Simulation summary

r²SCAN+U, at the ground state's structure predicts that LaMgAl11O19 (space group P63mc) has an estimated depth of the Ce³⁺ 5d level below the conduction band edge of 0.69 eV. r2SCAN gives the (112̄3) surface of platinum boride Pt₃B₂ (space group R3̄c) a workfunction of 5.48 eV.